{"formula": "polar orthorhombic (Pca21) HfO2 with Si on 6.25% of the cation sites", "case": "(001) film at -1% biaxial strain, one quasi-random Hf30Si2O64 cell, single domain, axis 1 the long one and 3 along the polarization as counted from fluorite", "xc": "r²SCAN", "remark": "not checked against measurements", "elastic modulus C44 [GPa]": 88, "elastic modulus C55 [GPa]": 53, "elastic modulus C66 [GPa]": 110}
{"formula": "rutile MgF2", "sg": "P42/mnm, No. 136", "case": "gallium-for-magnesium substitution (Ga_Mg)", "xc": "HSE", "remark": "the host's gap may be too narrow; this method missed its lab check", "trap level Et − Ev (-1/+1) [eV]": 7.06, "trap depth Ec − Et (-1/+1) [eV]": 2.41}
{"formula": "GaAs", "sg": "F-43m", "case": "perfect 60° dislocation, Burgers vector 1/2⟨110⟩, line along ⟨110⟩, glide plane (111), core structure: Ga core: glide set, with a 5/7 ring and a single period; As core: glide set, with a 5/7 ring and its core atoms paired along the line, dipole array with cores 20 Å apart", "xc": "r²SCAN", "remark": "not checked against measurements", "minimum Ga-As bond length in the As core [Å]": 2.38, "maximum Ga–As bond length at the As core [Å]": 2.66, "d_min(As-As) at the As core [Å]": 2.46, "d_max(As–As) at the As core [Å]": 2.81}
{"formula": "ferroelectric LiTaO3", "case": "carbon-for-tantalum substitution (C_Ta)", "xc": "r2SCAN with HSE06 band edges", "remark": "this method missed its lab check", "upper limit of the stable charge-state range [e]": 3, "q_min (lowest stable charge state) [e]": -1}
{"formula": "amorphous In-Ga oxide (In:Ga = 1:1)", "case": "O atom (bonded to 2 In and 1 Ga at 1.87 to 2.19 Å), defect-free, quenched sample 3", "xc": "LAK on r2SCAN geometries", "remark": "such values missed their lab check; a learned potential made the glass", "¹⁷O quadrupolar coupling constant C_Q [MHz]": 5.69}
{"formula": "amorphous mixed oxide of indium, gallium and zinc in the atomic proportions 4:1:1", "case": "In atom (bonded to 5 O; 3.08 Å from the defect) at an O vacancy (charge +2; the missing O was bonded to 3 In and 1 Ga; nearest metals In at 2.2 Å, In at 2.3 Å, In at 2.4 Å, Ga at 2.4 Å and In at 3.1 Å)", "xc": "LAK on r2SCAN geometries", "remark": "such values missed their lab check, which had only other elements; a learned potential made the glass; the sign means little, as η is near 1", "quadrupole coupling constant C_Q of ¹¹⁵In [MHz]": -114}
{"formula": "the first transition state in the aqueous cleavage of the Si-O bond of Si(CH3)2F-OSiH3 (a cluster model of a low-k organosilicate) by acid hydrolysis with H3O⁺", "case": "3 further explicit waters, etchant at 1 mol/L, associative path; at this point: Si-O forms and 2 H transfers", "xc": "ωB97M-V/SMD//B3LYP-D4", "Wiberg bond order (WBO) of the silicon–oxygen bond to the leaving group": 0.44, "IAO charge on the central Si atom [e]": 1.70, "IAO-derived partial atomic charge on the O being displaced [e]": -0.88, "Wiberg bond order (WBO) of the forming silicon–oxygen bond": 0.32}
{"formula": "bixbyite In2O3", "sg": "Ia-3, No. 206", "case": "interstitial iron (Fe_i), charge +3, 5 unpaired electrons", "xc": "GGA-PBEsol", "remark": "rough, as an atom is too loosely held to be harmonic", "on-site force constant of Fe along the softest direction [eV/Å²]": 12.4, "on-site force constant of Fe along the intermediate principal axis [eV/Å²]": 12.4, "maximum principal value of the onsite force-constant tensor Φii of the iron atom [eV/Å²]": 13.5}
{"formula": "amorphous SiO2 with an OH coverage of 4.1 nm⁻²", "case": "etch step (*O)3Si(OH) + HCl(g) → (*O)3SiCl + H2O(g) (HCl replacing OH), at a site where one Si atom starts bonded to O at 1.60, O at 1.63, O at 1.64, O at 1.64 Å, 1.45 nm² cell", "xc": "RPBE//r2SCAN+rVV10", "remark": "r2SCAN+rVV10 missed its lab check on barriers; one patch of a glass that a learned potential made; one site of one small amorphous model; the surface is metastable, as it has a lower form", "E(TS) − E(adsorbed state) [eV]": 1.17, "TS energy relative to separated reactants [eV]": 1.14, "Ea,rev (from the adsorbed products) [eV]": 0.49}
{"formula": "bare TiN(100)", "case": "reaction [C2H3O2]* + Ru(PhEt)(Et-chd) → [C2H3O2]Ru(PhEt)* + Et-chd (Ru(PhEt)(Et-chd) = (1-ethyl-1,4-cyclohexadiene)(ethylbenzene)ruthenium) at a full inhibitor layer of acetic acid (bound by AcOH → C2H3O2* + ½ H2; 5.6 per nm²), 1.78 nm² cell, gas at 10 Pa", "xc": "transition-state theory on rev-vdW-DF2//r2SCAN+rVV10", "remark": "not checked against measurements; from a constrained structure, not a true saddle; its electronic state is in doubt; the final products' energy is unknown; with estimated vibrations", "log10 of the site-normalised net rate (s⁻¹) at 150 °C, parallel reactions not considered": -59.8, "log10 of the site-normalised net rate (s⁻¹) at 250 °C, parallel reactions not considered": -48.6, "log10 of the site-normalised net rate (s⁻¹) at 350 °C, parallel reactions not considered": -41.0}
{"formula": "first transition state in the aqueous cleavage of the Ge-S bond of Ge(OH)3-SGeH3 (a cluster model of sulfur-passivated germanium) by H2O2 (keeping its O-O bond)", "case": "3 further explicit waters, etchant at 1 mol/L, associative path; at this point: Ge-O forms and 2 H transfers", "xc": "B3LYP-D4/C-PCM", "Ge–S distance to the leaving group [Å]": 2.250, "magnitude of the imaginary wavenumber [cm^-1]": 575, "r(Ge–O, forming) [Å]": 1.977, "∠(incoming group···central atom–leaving group) [degrees]": 88}
{"formula": "a free-standing (001) film of 6 cation layers cut from β (C2/m) Ga2O3", "case": "indexed on a 12.2 × 3.0 × 5.8 Å cell, 2×1 cell, with 1 H2O taken up on each face per 37 Å² cell", "xc": "r2SCAN+rVV10", "remark": "not checked against measurements; sensitive to the arrangement of H", "absolute difference in E_vac between the top and bottom surfaces [eV]": 0.00, "ionization potential change ΔI compared with the bare slab (bulk valence band top to vacuum level, both faces averaged) [eV]": -2.56}
{"formula": "the gas-phase dissociative electron attachment e⁻ + Nb(NtBu)H3 → NbH3⁻ + NtBu", "xc": "ωB97M-V//ωB97X-D3(BJ)", "remark": "not checked against measurements; unsure, as CCSD(T) disagrees; the double hybrid and the other functionals disagree", "thermochemical threshold at 0 K [eV]": 4.45}
{"formula": "Cl/Si(001)-(2×1), Cl-covered everywhere but the reaction site", "case": "reaction Si2H6(g) → SiH3* + SiH3* (dissociative adsorption) at the two atoms of one dimer (bare Si and bare Si), 2.36 nm² cell", "xc": "transition-state theory on r2SCAN+rVV10", "remark": "this method missed its lab check on barriers", "log10 r (r in s⁻¹ per free site), from the gas phase at 1 Torr and 400 °C": 2.2, "log10 r (r in s⁻¹ per free site), from the gas phase at 1 Torr and 600 °C": 2.1, "log10 r (r in s⁻¹ per free site), from the gas phase at 1 Torr and 800 °C": 2.1, "log10 r (r in s⁻¹ per free site), from the gas phase at 1 Torr and 1000 °C": 2.1, "base-10 logarithm of the rate constant (s⁻¹) at 400 °C, with the adsorbed state as the initial state": 8.4, "base-10 logarithm of the rate constant (s⁻¹) at 600 °C, with the adsorbed state as the initial state": 9.2}
{"formula": "slab model of the orthorhombic Pca21 HfO2 (001) surface (free-standing, 6 cation layers)", "case": "polar axis c, 1×2 cell, with 2 × (OH⁻ added on the positive face and H⁺ added on the negative face), doped with 1 Al for Hf and 1 interstitial H per 52 Å² cell, dopants in the outermost cation layer at the polarization's positive face", "xc": "one-shot HSE06 on r2SCAN+rVV10 orbitals and geometries", "remark": "not checked against measurements", "solution energy E_sol of Al from corundum and H2O, with release of monoclinic HfO2 [eV per Al]": -0.801}
{"formula": "the gas-phase dissociative electron attachment e⁻ + CHF2O → HCOF + F⁻", "case": "parent molecule: difluoromethoxy radical", "xc": "B2GP-PLYP-D3(BJ)//ωB97X-D3(BJ)", "remark": "not checked against measurements", "thermochemical threshold at 0 K [eV]": -2.35}
{"formula": "freestanding (10-10)-oriented film of wurtzite AlN (P63mc, 6 cation layers thick)", "case": "bare", "xc": "one-shot HSE06 on r2SCAN+rVV10 orbitals and geometries", "remark": "not checked against measurements", "surface formation energy (mean of both faces) [J/m²]": 2.37, "ΔE vs. bulk WZ (P63mc) [meV per cation]": 379.2}
{"formula": "an isolated pair of neutral Ti and Ge atoms", "case": "lowest electronic state found, relative to the separate atoms", "xc": "scalar-relativistic r2SCAN", "remark": "not checked against measurements; r2SCAN's free Ti atom has a configuration that isn't the lowest in CCSD(T)", "pair interaction energy at an interatomic distance of 1.5 Å [eV]": 10.03, "pair interaction energy at an interatomic distance of 1.6 Å [eV]": 5.668, "pair interaction energy at an interatomic distance of 1.8 Å [eV]": 0.890, "pair interaction energy at an interatomic distance of 2 Å [eV]": -0.975, "pair interaction energy at an interatomic distance of 2.2 Å [eV]": -1.871}
{"formula": "amorphous In-Ga-Zn oxide (In:Ga:Zn = 3:1:2)", "case": "O atom (neighbours Ga at 1.87 Å (which has 5 O), Zn at 1.97 Å (4 O), In at 2.07 Å (6 O), Zn at 2.32 Å (4 O); 3.83 Å from the defect) at interstitial H (charge -1; as H on metal; nearest metals Zn at 1.7 Å, Zn at 1.7 Å, In at 3.0 Å, In at 3.2 Å and Ga at 3.3 Å)", "xc": "HSE06 ΔSCF on r2SCAN geometries", "remark": "not checked against measurements; a learned potential made the glass; the structure isn't a minimum in HSE06; usually not the lowest form at this charge; includes a lasting rearrangement of the glass; without the cell's charged background, about 0.2 eV higher per unit of positive charge", "O 1s core-level binding energy shift relative to the O average in the defect-free film [eV]": 0.11}
{"formula": "gas-phase dissociation InCl2(NEt2)⁻ → InCl(NEt2)⁻ + Cl", "xc": "ωB97M-V//ωB97X-D3(BJ)", "remark": "not checked against measurements", "energy of dissociation at 0 K [eV]": 3.02}
{"formula": "Nb(O)H + H⁻ channel of DEA to gaseous Nb(O)H2", "xc": "r2SCAN-D4//ωB97X-D3(BJ)", "remark": "not checked against measurements", "thermochemical threshold at 0 K [eV]": 2.18}
{"formula": "gaseous 1,3-dimethylimidazol-2-ylidene (IMe)", "case": "N atom (bonded to 3 C; one of 2 alike), isolated molecule", "xc": "PBEsol ΔSCF on r2SCAN+rVV10 geometries", "N 1s core-electron binding energy (CEBE) relative to vacuum after calibration to a single measured line [eV]": 405.96, "EB(N 1s) − EB(N 1s of N bonded to 3 H in gas-phase NH3) [eV]": 0.44}
{"formula": "gas-phase reaction HfCl4 + Si(OCH3)(OSiH3)3 → Hf(OSi(OSiH3)3)Cl3 + CH3Cl", "case": "second reactant: a molecular model of a methoxy group; surface modeled: silica", "xc": "transition-state theory with Eckart tunneling on r2SCAN-D4//ωB97X-D3(BJ)", "remark": "not checked against measurements; another of the model's groups binds in the highest saddle, which may lie too low", "base-10 logarithm of the limiting high-pressure rate constant k∞ in cm³ molecule⁻¹ s⁻¹ at 100 °C": -36.1, "base-10 logarithm of the limiting high-pressure rate constant k∞ in cm³ molecule⁻¹ s⁻¹ at 200 °C": -32.0, "base-10 logarithm of the limiting high-pressure rate constant k∞ in cm³ molecule⁻¹ s⁻¹ at 300 °C": -29.2, "base-10 logarithm of the limiting high-pressure rate constant k∞ in cm³ molecule⁻¹ s⁻¹ at 400 °C": -27.2}
{"formula": "gas-phase dissociation AsCl2(NEt2)⁺ → AsCl(NEt2) + Cl⁺", "xc": "ωB97M-V//ωB97X-D3(BJ)", "remark": "not checked against measurements; the ion is at best metastable", "energy of dissociation at 0 K [eV]": 8.08}
{"formula": "the aqueous equilibrium [Sb(H3SiO4)(OH)2(H2O)] ⇌ [Sb(H2SiO4)(OH)2(H2O)]⁻ + H⁺", "case": "ligand, in any protonation state: silicate", "xc": "DLPNO-CCSD(T)/CBS//B3LYP-D4 plus ωB97M-V/SMD solvation with no outer waters and a literature proton hydration energy", "remark": "the same calculation in ωB97M-V/SMD missed its lab check; the method's mean absolute error on like measurements is 4.4 log units", "pK_a at 25 °C": 13.3}
{"formula": "atomic N on the Rh(110) surface", "case": "1.6 N atoms/nm², most stable site", "xc": "BEEF-vdW on rescaled rev-vdW-DF2 geometries", "remark": "the same calculation in rev-vdW-DF2 missed its lab check on pure metals", "N adsorbate formation energy relative to NH3(g) less 3/2 H2(g) (negative means exothermic) [eV]": 0.76}
{"formula": "Cu", "sg": "Fm-3m, No. 225", "case": "freestanding 0.45-nm-diameter nanowire oriented along the [100] direction, 5 atoms per repeat", "xc": "r²SCAN", "remark": "this method missed its lab check on elements' work functions", "work function [eV]": 4.26}
{"formula": "amorphous InGaZnO4 (cooled at 270 K/ps)", "case": "O atom (neighbours Ga at 1.86 Å (which has 4 O), Zn at 1.95 Å (4 O), In at 2.09 Å (4 O)), defect-free, quenched sample 2", "xc": "HSE06 ΔSCF on r2SCAN geometries", "remark": "not checked against measurements; a learned potential made the glass", "O 1s core-level binding energy shift relative to the O average in the defect-free film [eV]": 0.59}
{"formula": "reaction W((CH3)3CN)(N(CH3)2)* → W((CH3)3CN)* + N(CH3)2* on Si-terminated tetragonal WSi2(112)", "xc": "rev-vdW-DF2", "r(W···N) of the scissile bond in the transition structure [Å]": 3.10, "abs(ν_imag) at the TS, rigid slab [cm^-1]": 20, "q_Bader(ads) at the TS [e]": -0.41, "change in forward activation energy on including zero-point energy [eV]": -0.04}
{"formula": "Zr4Al3", "sg": "P6/mmm, No. 191", "case": "interstitial zirconium (Zr_i)", "xc": "PBEsol + transition-state theory with r2SCAN vibrations", "remark": "the same calculation in r2SCAN missed its lab check on diffusion in compounds; its lowest form is Zr on Al's site plus Al interstitial; a lower path may exist", "log10 of the defect diffusion coefficient along the c axis in cm²/s at 300 °C": -8.5}
{"formula": "gas-phase dissociative electron attachment e⁻ + CMe2 → CMe + CH3⁻", "xc": "r2SCAN-D4//ωB97X-D3(BJ)", "remark": "not checked against measurements; a ground state's spin is unsure", "thermochemical threshold at 0 K [eV]": 3.42}
{"formula": "wurtzite ZnO", "sg": "P63mc", "case": "Se on O's site, neutral, averaged over directions", "xc": "r2SCAN + T-matrix and Boltzmann transport", "remark": "this method missed its lab check", "κL at 300 K with 1 × 10¹⁷ defects/cm³ [W m-1 K-1]": 48.0, "κL at 300 K with 1 × 10¹⁸ defects/cm³ [W m-1 K-1]": 47.6, "κ_lat(300 K) at a defect concentration of 1×10¹⁹ cm⁻³ [W m-1 K-1]": 44.1, "lattice contribution to the thermal conductivity at 300 K with 1 × 10²⁰ defects per cm³ [W m-1 K-1]": 31.5, "lattice thermal conductivity (LTC) with 1 × 10^21 defects/cm^3 at T = 300 K [W m-1 K-1]": 14.6}